{"formula": "monoclinic BiF₇Sr", "sg": "P2₁/m, monoclinic", "xc": "r2SCAN shifted to the HSE06 gap", "long-wavelength refractive index": 1.60, "clamped-ion dielectric permittivity ε(∞)": 2.57, "589 nm refractive index": 1.63, "birefringence Δn at long wavelengths": 0.027, "birefringence at 589 nm": 0.030, "Abbe number (νd)": 34}
{"formula": "monoclinic RuSnTe", "sg": "P2₁/c, monoclinic", "xc": "r2SCAN shifted to the HSE06 gap", "long-wavelength refractive index": 4.30, "clamped-ion dielectric permittivity ε(∞)": 18.5, "589 nm refractive index": 4.59, "birefringence Δn at long wavelengths": 0.648, "birefringence at 589 nm": 0.674, "photon energy at which the direct absorption coefficient reaches 1 μm⁻¹ [eV]": 1.13}
{"formula": "cubic CoGeLiTi", "sg": "F-43m, cubic", "xc": "r2SCAN shifted to the HSE06 gap", "long-wavelength refractive index": 4.19, "clamped-ion dielectric permittivity ε(∞)": 17.6, "589 nm refractive index": 5.60, "photon energy at which the direct absorption coefficient reaches 1 μm⁻¹ [eV]": 2.35, "computed absorption threshold measured from the band-gap energy [eV]": 0.50, "photon energy at which the direct absorption coefficient reaches 10 μm⁻¹ [eV]": 2.40}
{"formula": "orthorhombic BiCsF₄", "sg": "Cmcm, orthorhombic", "xc": "r2SCAN shifted to the HSE06 gap", "long-wavelength refractive index": 1.58, "clamped-ion dielectric permittivity ε(∞)": 2.49, "589 nm refractive index": 1.60, "birefringence Δn at long wavelengths": 0.017, "birefringence at 589 nm": 0.025, "Abbe number (νd)": 32}
{"formula": "cubic Ba₄NpO₁₂Zr₃", "sg": "Im-3m, cubic", "xc": "r2SCAN shifted to the HSE06 gap", "long-wavelength refractive index": 2.03, "clamped-ion dielectric permittivity ε(∞)": 4.10, "589 nm refractive index": 2.07, "Abbe number (νd)": 27, "photon energy at which the direct absorption coefficient reaches 1 μm⁻¹ [eV]": 3.26, "computed absorption threshold measured from the band-gap energy [eV]": 0.04}
{"formula": "monoclinic FrO₈P₂Ta", "sg": "C2/m, monoclinic", "xc": "r2SCAN shifted to the HSE06 gap", "long-wavelength refractive index": 1.67, "clamped-ion dielectric permittivity ε(∞)": 2.80, "589 nm refractive index": 1.70, "birefringence Δn at long wavelengths": 0.018, "birefringence at 589 nm": 0.020, "Abbe number (νd)": 38}
{"formula": "PdF4", "sg": "P212121", "xc": "r2SCAN shifted to the HSE06 gap", "long-wavelength refractive index": 2.05, "clamped-ion dielectric permittivity ε(∞)": 4.19, "589 nm refractive index": 2.17, "birefringence Δn at long wavelengths": 0.083, "birefringence at 589 nm": 0.113, "Abbe number (νd)": 8.5}
{"formula": "Ba2Al6O11", "sg": "Pnnm", "xc": "r2SCAN shifted to the HSE06 gap", "long-wavelength refractive index": 1.70, "clamped-ion dielectric permittivity ε(∞)": 2.90, "589 nm refractive index": 1.72, "birefringence Δn at long wavelengths": 0.018, "birefringence at 589 nm": 0.019, "Abbe number (νd)": 63}
{"formula": "monoclinic BiSe₄Tl₂Y", "sg": "P2/m, monoclinic", "xc": "r2SCAN+rVV10 shifted to the HSE06 gap", "long-wavelength refractive index": 3.30, "clamped-ion dielectric permittivity ε(∞)": 10.9, "589 nm refractive index": 4.11, "birefringence Δn at long wavelengths": 0.130, "birefringence at 589 nm": 0.240, "photon energy at which the direct absorption coefficient reaches 1 μm⁻¹ [eV]": 1.72}
{"formula": "monoclinic AgLiSe₃Zr", "sg": "P2₁/m, monoclinic", "xc": "r2SCAN shifted to the HSE06 gap", "long-wavelength refractive index": 2.88, "clamped-ion dielectric permittivity ε(∞)": 8.27, "589 nm refractive index": 3.46, "birefringence Δn at long wavelengths": 0.297, "birefringence at 589 nm": 0.828, "photon energy at which the direct absorption coefficient reaches 1 μm⁻¹ [eV]": 1.81}
{"formula": "triclinic C₂₈H₂₂Ag₂Cl₂O₈", "sg": "P-1, triclinic", "xc": "r2SCAN+rVV10 shifted to the HSE06 gap", "long-wavelength refractive index": 1.95, "clamped-ion dielectric permittivity ε(∞)": 3.81, "589 nm refractive index": 2.17, "birefringence Δn at long wavelengths": 0.392, "birefringence at 589 nm": 0.815, "photon energy at which the direct absorption coefficient reaches 1 μm⁻¹ [eV]": 2.62}
{"formula": "monoclinic PbRb₂Se₄U", "sg": "P2/m, monoclinic", "xc": "r2SCAN+rVV10 shifted to the HSE06 gap", "long-wavelength refractive index": 2.36, "clamped-ion dielectric permittivity ε(∞)": 5.56, "589 nm refractive index": 2.52, "birefringence Δn at long wavelengths": 0.220, "birefringence at 589 nm": 0.310, "photon energy at which the direct absorption coefficient reaches 1 μm⁻¹ [eV]": 2.48}